Computed values

At the DFT (r2SCAN) level, the (02-27) surface of Ba3Y4O9 [R3] shows an E_surf of 1.02 J m-2.

At the r²SCAN+rVV10 level, the (11-26) surface plane of rhombohedral ordered Hg0.2Zn0.8Se [R3m, no. 160] (remark: may be polar) shows an E_surf of 0.62 J m-2.

At the Boltzmann equation in r²SCAN level, alpha-Li3AlH6 shows a r2SCAN coherence fraction κC/(κP + κC) at room temperature of 9.76 %, a κL,max/κL,min at room temperature (r2SCAN, BTE) of 1.00, a worst-direction phonon thermal conductivity kph at room temperature (Boltzmann transport, r2SCAN) of 6.89 W/m-K, a mean relative phonon linewidth at room temperature (r2SCAN) of 5.4 % and a Tr(κL)/3 at room temperature from DFT (r2SCAN) and the Boltzmann transport equation of 6.90 W/m-K.

According to DFT (r2SCAN), the (31-1) surface plane of monoclinic B4C [Cm, no. 8] (remark: may be polar) has an E_surf of 3.23 J m-2.

According to r²SCAN+rVV10, Sc6O [P-31m] has a heat of formation of -0.92 eV/atom.

According to derived from AMSET without the carriers' screening of phonons (r²SCAN's bands fitted to HSE06's, with spin-orbit coupling), and from the phonons' Boltzmann equation (r²SCAN+rVV10), orthorhombic NaSb3O4Cl2 [Amm2, no. 38] has a peak n-type ZT at room temperature with the calculated lattice thermal conductivity of 0.0132.

At the hybrid DFT (HSE06) level, cubic HgP [Pa-3, no. 205] shows a calculated minimum direct band gap of 0.93 eV.

According to r²SCAN+U, monoclinic Ca2TiWO6 [P21/c, no. 14] has an atomic volume of 11.6 A^3/atom.

According to DFT (r2SCAN), trigonal Hf3OsCu2 [P-3m1, no. 164] has a heat of formation of -0.36 eV/atom.

According to hybrid DFT (HSE06), orthorhombic YS2 [Immm, no. 71] has a calculated minimum direct band gap of 2.15 eV.

According to DFT (r2SCAN), hexagonal ordered Zr0.5Ti0.5As [P63mc, no. 186] has a net spin moment of 0.00 μB/atom.

At the r²SCAN+U level, olivine-type LiFeAsO4 shows a density of 4.27 g/cc and an energy above the convex hull of competing phases of 7 meV/atom.

According to r²SCAN with independent particles and HSE06's gap, where absorption reaches 1 per μm, CuPt-ordered GaAlAs2 [R3m] has an E(α = 1 μm⁻¹) of 1.75 eV.

At the r²SCAN+rVV10 level, monoclinic Li2ErCuBr6 [C2, no. 5] shows a hydrostatic piezoelectric charge coefficient of 15.1 pC/N, a lowest principal piezoelectric d coefficient (E ∥ polar axis) of -9.46 pC/N, a maximum shear piezoelectric coefficient of 49.3 pC/N and a maximum thickness-shear mode (TSM) coupling k² of 16.6 %.

According to DFT (r2SCAN), the (211) surface plane of cubic Mo3Os2C [P4132, no. 213] has an electron work function of 4.37 eV.

According to r²SCAN+rVV10, the (100) surface plane of tetragonal SrNdGaO4 [I4mm, no. 107] has an E_surf of 1.45 J m-2.

At the DFT (r2SCAN) level, Hf4NiIr [I422] shows a density of 14.30 g/cc, an energy above the convex hull of competing phases of 44 meV/atom, a cohesive energy (E_coh) of 6.78 eV/atom and a density of states at the Fermi level of 1.25 per eV per atom.

At the DFT (r2SCAN) level, orthorhombic Sr2Zn3O5 [Immm, no. 71] shows a shear modulus of 58 GPa and an E of 150 GPa.

At the HSEsol level, ZB GaAs shows a heat of formation of -0.45 eV/atom. Experiment gives GaAs (F-43m) a formation enthalpy of -17 kcal/mol (298 K).

According to DFT (r2SCAN), rhombohedral VMo2C2 [R-3m, no. 166] has a net spin moment of 0.00 μB/atom.

According to the bands' velocities (r²SCAN, with PBEsol's spin-orbit correction), orthorhombic Ta4GaC2 [Cmcm, no. 63] has an unscreened free-carrier plasma energy (r2SCAN meta-GGA, any SOC correction included) of 3.04 eV.

According to DFT (r2SCAN), the (001) surface of HfGeO4 [I41/a] has an IP of 7.88 eV.

At the DFT (r2SCAN) level, tetragonal Sr2NiWO6 shows a net spin moment of 0.00 μB/atom.

At the DFT (r2SCAN) level, the (100) surface of Ca3ZnO [I4/mcm] shows an electron work function of 2.64 eV.